Within MS0, rhombohedral Ru2Ni2Cu3 (R3m, #160) is found to have a density of electronic states g(E) within roughly 0.4 eV on either side of the Fermi level of 0.928 states/eV per atom. Within PET-OMat-S (machine-learned potential), the trigonal MgAu2AgAl2 (10-10) surface (P-3m1, #164) (slab thickness = 11.6 Å) is found to have a γ_surf of 1.0 J m-2. The B_C defect in rhombohedral HfW2C2 (R-3m, #166) (substituted fraction x = 1/14) was studied in r2SCAN, where its energy of substitution equals 0.2 eV. Within HISS, the trigonal Hf2Ta2CN3 (11-20) surface (P-3m1, #164) (slab thickness = 7.7 Å) is found to have a density of electronic states g(E) within roughly 0.2 eV on either side of the Fermi level of 0.307 states/eV per atom. Within SevenNet-0 (machine-learned potential), the In_Ge defect (6-fold site) in monoclinic SrGe2O5 (C2/c, #15) (substituted fraction x = 1/8) is found to have an energy of substitution of 1.2 eV. Within r2SCAN, monoclinic Cu2AlGaBr8 (C2, #5) is found to have an E_f of -1.0 eV/atom. Within r2SCAN, the orthorhombic Fr4RbBr5 (100) surface (Immm, #71) (slab thickness = 10.2 Å) is found to have a γ_surf of 0.2 J m-2. Within PBEsol, the neutral V_Zn defect (site 2 of 7) in monoclinic HgZn7SeTe7 (Pm, #6) (supercell size: 32 atoms, reference: pure elements) is found to have a defect formation energy of 2.0 eV. Within PBEsol, a (10-10) film of Hf2Ni4ZnIn (about 7 Å thick, with Pt for the outermost Ni) is found to have a density of electronic states g(E) within roughly 0.2 eV on either side of the Fermi level of 0.743 states/eV per atom. Within PBEsol, the tetragonal HfTiCu (110) surface (I4mm, #107) (slab thickness = 6.4 Å) is found to have a density of electronic states g(E) within roughly 0.2 eV on either side of the Fermi level of 1.477 states/eV per atom. The In_Si defect (site 2 of 2) in trigonal palladium silicide (Pd2Si) (P31m, #157) (substituted fraction x = 1/9) was studied in HSE06, where its energy of substitution equals 0.5 eV. Within r2SCAN, the Ge_In defect in tetragonal MgIn2SnAs4 (I-42m, #121) (substituted fraction x = 1/10) is found to have an energy of substitution of 1.5 eV.